## a-InGaZnO (In:Ga:Zn = 1:3:6), In atom (with a share of the trapped electrons; neighbours O at 2.16, 2.19, 2.24 and 2.27 Å; nearest metal In at 2.84 Å; 2.75 Å from the defect) at interstitial H (charge -1; as a hydroxyl; nearest metals Zn at 2.5 Å, Zn at 2.6 Å, In at 2.7 Å, In at 2.8 Å and In at 3.1 Å)
r2SCAN meta-GGA results
remark: such values missed their lab check, which had only other elements; a learned potential made the glass; metals trap two of the electrons, and in HSE06 such forms are almost never as stable as charge +1
quadrupole coupling C_Q of ¹¹⁵In: 322 MHz
field-gradient asymmetry η: 0.78

## F on O's site in amorphous Ga-Zn oxide (Ga:Zn = 1:5), at an O site originally bonded to Ga at 1.80 Å, Ga at 1.82 Å, Zn at 1.96 Å
HISS results
remark: a learned potential made the glass; not checked against measurements; one site in one model; one of its charges may have a lower form; the ion has left its site, so it's more like an interstitial near a neutral vacancy; includes a lasting rearrangement of the glass
transition level below conduction band (+1/-1): -0.28 eV

## TiSi$_2$O$_6$ in non-crystalline form, one CH4 molecule, at one cell's bottleneck, in a ring of 3 Ti, 4 Si and 7 O atoms, centred 2.17 Å from the nearest atom of the undisturbed glass, closest contact H to O 2.09 Å
r2SCAN+rVV10 results
remark: a learned potential made the glass
length of the hop over the barrier: 5.2 Å
largest net move of an atom of the glass in the hop over the barrier: 0.5 Å
barrier of that single hop from its shallower side (at coarser settings): 1.46 eV
barrier of that single hop from its deeper side (at coarser settings): 1.61 eV

## interstitial O near the a-SiO$_2$/a-InGaZnO$_4$ interface (model 2), 1.1 Å into the amorphous SiO2 from interface 2, bonded to 1 In + 1 O at charge +1, bonded to 3 In at charge -2
TASK results
remark: one site in one model; a metastable level in HSE06; includes a wider rearrangement of the stack; the defect moves or rebonds away from this site; not converged with the cell's size; the same calculation in HSE06 missed its lab check
transition level above valence band of amorphous InGaZnO4 (0/-1): 1.10 eV

## a (110) superlattice of perovskite SrTiO3 and CaTiO3, 3 and 1 cation planes in turn, stress-free, space group Pnc2
r2SCAN+rVV10 results
remark: not checked against measurements
largest displacement of O from its ideal site: 0.33 Å

## amorphous In-Zn oxide (In:Zn = 2:1), O atom (bonded to 1 In and 3 Zn; 3.11 Å from the defect) at an O vacancy holding one H (charge -1; as H on metal; the missing O was bonded to 2 In and 2 Zn; nearest metals Zn at 1.8 Å, In at 1.8 Å, Zn at 2.3 Å, In at 2.3 Å and Zn at 3.3 Å)
r2SCAN meta-GGA results
remark: such values missed their lab check; a learned potential made the glass; the structure isn't a minimum in HSE06; it may ionize in a larger cell; metals trap two of the electrons, and in HSE06 such forms are almost never as stable as charge +1
quadrupole coupling C_Q of ¹⁷O: 1.35 MHz
field-gradient asymmetry η: 0.54

## otherwise H-covered Si(001)-2×1 with rebonded SB steps, reaction SiH2Cl2(g) → SiH2Cl* + Cl* (dissociative adsorption) at two neighbouring rebonded atoms at a step's foot (bare Si and bare Si), 4.73 nm² cell
RPBE//r2SCAN+rVV10 results
remark: not checked against measurements
adsorption energy before reaction (negative if bound): 0.18 eV
reaction energy (from the separated reactants to the product): -1.94 eV

## CH$_3$OH* → CH$_3$* + OH* elementary step on ruthenium (10-15) with 1.2 1,3-cyclohexadiene molecules per square nanometre, 1.69 nm² cell, chd: 1,3-cyclohexadiene
harmonic transition-state theory on RPBE//rev-vdW-DF2 results
log10 of the forward rate constant in s⁻¹ (200 °C): -1.4
log10 of the forward rate constant in s⁻¹ (300 °C): 1.3
log10 of the forward rate constant in s⁻¹ (400 °C): 3.1
log10 of the backward rate constant in s⁻¹ (300 °C, per site at unit coverages): -9.4
log10 of the reaction probability per collision from the gas (300 °C, if the layer doesn't block it): -14.2

## In-Ga-O in the amorphous phase (In:Ga at. ratio 2:1), In atom (bonded to 6 O at 2.09 to 2.40 Å), defect-free, quenched sample 6
LAK on r2SCAN geometries results
remark: such values missed their lab check, which had only other elements; a learned potential made the glass; the sign means little, as η is near 1
quadrupole coupling C_Q of ¹¹⁵In: 123 MHz

## pre-reactive complex for the oxidative addition reaction RhCl(CO) + H$_2$S → RhH(SH)Cl(CO) in the gas phase, triplet
ωB97X-D3(BJ) results
S-H distance (bond that the reaction breaks): 1.35 Å
S-H Mayer bond order (bond that the reaction breaks): 0.95
Rh-S distance (bond that the reaction forms): 2.53 Å
Rh-S Mayer bond order (bond that the reaction forms): 0.48
Rh-H distance (bond that the reaction forms): 2.91 Å
Rh-H Mayer bond order (bond that the reaction forms): 0.00

## WZ Zn$_{0.67}$Mg$_{0.33}$O(0001) between N-terminated WN(0001) plates with no voltage across them, 8 cation planes thick, ordered alloy with zigzag chains of the rarer cation, NiAs-type WN strained to fit the film, abrupt single-domain model
PBEsol with a finer k-mesh on r2SCAN+rVV10 geometries results
remark: the same calculation in r2SCAN+rVV10 missed its lab check; an electrode reconstructed; carriers spilled into the film in r2SCAN+rVV10, so barriers and fields reflect a pinned band edge, not the interface; includes any change in the interface's bonding
change in the electron barrier on polarization switching (pointing away from the electrode minus toward it): 0.59 eV

## adsorbate-free rutile GeO$_2$(110), etch step SF4(g) → F (on 1 Ge) + SF3 (on 1 O) (SF4 breaking its S-F bond), 1.07 nm² cell
r2SCAN+rVV10 results
remark: sensitive to the slab's thickness
highest occupied level of the slab (before the step, relative to vacuum): -8.29 eV
lowest unoccupied level of the slab (before the step, relative to vacuum): -6.03 eV
change in the cell's outward dipole (with the products adsorbed, from the surface before the step): 0.31 e Å

## vacant O site near the junction of Si$_4$O$_5$N$_2$ with the (001) surface of Si, 0.8 Å into the amorphous Si4O5N2 from interface 1, total charge 0, reaction: among the atoms of Si-Si + HF, a step that breaks F-H and forms Si-F and Si-H
RPBE results
remark: one path at one site in one model; an end point may not be fully relaxed; may include a change elsewhere in the stack; the path dips below its end; the products have a lower arrangement; not checked against measurements
energy of the final state relative to the neutral site alone and HF in the gas: -1.83 eV

## amorphous InGaZnO$_4$ surface with 6.9 OH groups per nm², band of the Ga-O stretch of O bonded to Ga and Si (one mode per cell) at the reacting site after the step O-SiH3* + H2O → O-SiH2(OH)* + H2 (earlier: SiH3(NiPr2) binds at O-H and loses NiPr2 as HNiPr2), 1.2 nm² cell
DFT (PBEsol) results
remark: not checked against measurements; one small patch, and a learned potential made the glass; the product may have lower forms; rough, from few k-points
infrared intensity (per cell, summed over both in-plane directions): 28 km/mol

## 3C-SiC [F-43m], Mo migration by the interstitial mechanism, path: the lowest for long-range travel, charge 0
HSE06 hybrid DFT results
remark: not checked against measurements
lowest principal value of the saddle's elastic dipole less the ground state's orientation average (positive if it expands the crystal): -7.2 eV
middle principal value of the saddle's elastic dipole less the ground state's orientation average (positive if it expands the crystal): -1.1 eV
highest principal value of the saddle's elastic dipole less the ground state's orientation average (positive if it expands the crystal): 13.2 eV

## AlH(CH$_3$) adsorbed on the Ir-precovered (15.6 nm⁻²), Al/Ir-terminated (110) surface of IrAl, 1.02 nm² cell
rev-vdW-DF2 results
remark: a bond is so stretched that an adsorbate may be little more than its pieces; an adsorbed state may be short-lived
shortest bond from adsorbate Al to surface Ir: 2.47 Å
shortest bond from adsorbate H to surface Ir: 1.61 Å
Al-C bond length within the adsorbate: 1.95 Å
C-H bond length within the adsorbate: 1.10 Å

## amorphous In-Ga-Zn oxide (In:Ga:Zn = 1:1:4), Ga atom (bonded to 4 O; 3.27 Å from the defect) at interstitial H (charge +1; as a hydroxyl; nearest metals Zn at 2.3 Å, Ga at 2.4 Å, Zn at 2.5 Å, Ga at 2.6 Å and Zn at 3.1 Å)
r2SCAN meta-GGA results
remark: such values missed their lab check; a learned potential made the glass; includes a lasting rearrangement of the glass
quadrupole coupling C_Q of ⁷¹Ga: -29.0 MHz
field-gradient asymmetry η: 0.48

## a-InGaZnO (In:Ga:Zn = 3:2:1), Zn atom (bonded to 4 O; 2.71 Å from the defect) at interstitial H (charge +1; as a hydroxyl; nearest metals Zn at 2.4 Å, In at 2.5 Å, Zn at 2.5 Å, Ga at 2.6 Å and Zn at 2.7 Å)
LAK on r2SCAN geometries results
remark: such values missed their lab check; a learned potential made the glass
quadrupole coupling C_Q of ⁶⁷Zn: 19.7 MHz

## Ca-Zr co-doped wurtzite GaN with 8.33% Ca and 8.33% Zr on the cation sites, (0001) film at +2% biaxial strain, one quasi-random Ga40Ca4Zr4N48 cell, uniform polarization reversal through the layered hexagonal structure
r2SCAN+rVV10 results
volume per cation site (at the transition state): 23.22 Å³
c/a ratio (at the transition state): 1.451
calculated band gap (at the transition state): 1.74 eV

## 2H-AlN, pair made of a Zr atom occupying an Al lattice site and a Be atom occupying an Al lattice site, charge +1, spin 1/2, about C1 symmetry, nucleus: Zr with 5 N at 2.02 to 2.90 Å, part of the defect, 3.79 Å from the atom with the most spin
PBEsol on HSE06 geometries results
remark: the sign means little, as η is near 1
quadrupole coupling eQVzz/h of ⁹¹Zr: 16.7 MHz

## beta-Ga$_2$O$_3$ [C2/m], Be atom occupying a Ga lattice site, charge +1, spin 1, on the Ga site with 4 O at a mean 1.84 Å, about C1 symmetry
r2SCAN on HSE06 geometries results
remark: a lower, rearranged state exists
net spin on all the Be atoms: -0.02 electrons
net spin on all the Ga atoms: -0.04 electrons
net spin on all the O atoms: 2.06 electrons

## Mg-Ta co-doped m-Hf$_{0.5}$Zr$_{0.5}$O$_2$ (P21/c), 3.12 cat% Mg and 6.25 cat% Ta, stress-free, one quasi-random Zr15Hf14Ta2MgO64 cell
HSE06 hybrid DFT results
remark: not checked against measurements
calculated band gap (counting any defect levels): 5.18 eV

## bare Al(111) surface, ordered monolayer of the thiol C12H26S (R-SH → RS* + ½ H2, R = dodecyl), 4.84 molecules per nm², 1 per cell
optB88-vdW on rev-vdW-DF2 geometries results
remark: not checked against measurements; a thicker slab binds a little more weakly
reaction energy per molecule (from the uncoated surface and the gas, negative if favourable): -2.53 eV

## otherwise bare GaP(110), reaction In(CH3)2* → InCH3* + CH3(g) (desorption of a radical) at a surface P atom, 1.25 nm² cell
r2SCAN+rVV10 results
length of the In-C bond before it breaks: 2.16 Å

## the aqueous cleavage of the Ge-O bond of Ge(OH)3-OSiH3 (a cluster model of SiGe's oxide) by water, 4 further explicit waters, in pure water, associative path
B3LYP-D4/C-PCM results
remark: this method missed its lab check
Gibbs energy rise at 25 °C (between the two points that set ωB97M-V's barrier): 49.0 kJ/mol

## an antiparallel bilayer of MgCl2 on ZrS2 midway between AbC AcB and AbC BaC stacking, sites lettered from the bottom, anions in capitals, strained to a common lattice
HSE06-D3(BJ) on r2SCAN+rVV10 geometries results
remark: not checked against measurements
electrostatic potential step (vacuum above minus below): 61.1 mV

## reaction of H$_3$O⁺(aq) with the ScN model cluster ScF$_2$(H$_2$O)-NHSc(OH)$_2$(H$_2$O) that hydrolyzes the Sc–N bond, 3 further explicit waters, etchant at 1 mol/L, hydrolysis
LC-ωPBE-D3(BJ)/SMD//B3LYP-D4 results
remark: this method missed its lab check; includes the metal's uptake of water; the metal may hold too few waters; forms with a further bridge, which can be much lower, were left out
Gibbs energy of the reactant complex relative to the separated reactants (25 °C): -122.0 kJ/mol
Gibbs energy of the transition state relative to the separated reactants (Sc-N breaks and H transfer, 25 °C): -65.2 kJ/mol
Gibbs energy of the product complex relative to the separated reactants (25 °C): -168.9 kJ/mol

## vacant Al site near the boundary between Al$_2$O$_3$ and Al$_{0.25}$Ga$_{0.75}$N(0001), 0.8 Å into the Al0.25Ga0.75N from interface 1, the Ga face, (0001), of Al0.25Ga0.75N against Al2O3, at a site bonded to 3 N + 1 O
TASK results
remark: one site in one model; a metastable level in HSE06; includes a wider rearrangement of the stack; not converged with the cell's size; a broken-symmetry spin state; the same calculation in HSE06 missed its lab check
transition level above valence band of Al0.25Ga0.75N (+1/0): 2.14 eV

## bixbyite Sc$_2$O$_3$, C$_{i}$ diffusion, path: the lowest for long-range travel, charge -2
r2SCAN meta-GGA results
remark: not checked against measurements
migration barrier: 1.95 eV

## O vacancy near the interface of orthorhombic HfO$_2$(100) on amorphous SiO$_2$, 0.6 Å into the amorphous SiO2 from interface 1, at a site bonded to 1 Hf + 1 Si
HSE06 hybrid DFT results
remark: one site in one model; the carrier is trapped on other atoms nearby; not converged with the cell's size; this method missed its lab check
effective correlation energy U (charge -1): -0.47 eV

## F$_2$ adsorbed on GaN(0001) with OH on 3/4 of the top Ga atoms and H$_2$O on the remaining 1/4, coverage 0.95 per nm², intact
r2SCAN+rVV10 results
remark: the slab has an unscreened polarization field; the surface is metastable, as it has a lower form; at best metastable, as a reacted form is lower in r2SCAN+rVV10
deformation energy of the surface: 0.22 eV
deformation energy of the adsorbate: 0.43 eV
interaction energy of the deformed adsorbate and surface: -0.97 eV
nonlocal dispersion term of the adsorption energy: -0.10 eV
zero-point energy change on adsorption: 0.02 eV
highest harmonic wavenumber of the adsorbate: 581 cm-1

## dissociative (e,2e) ionization of gas-phase V(NCO)$_4$ to NCO⁺ and neutral V(NCO)$_3$
ωB97M-V//ωB97X-D3(BJ) results
remark: not checked against measurements; a structure keeps a stray imaginary mode
thermochemical threshold energy at 0 K: 14.72 eV